Sn4AgCs3 in #44 | r²SCAN | calculated bandgap energy 0.86 eV
β-BaB2O4 | HSE06 with spin-orbit coupling | calculated bandgap energy 6.61 eV [expt.: band gap 6.2 eV (β)]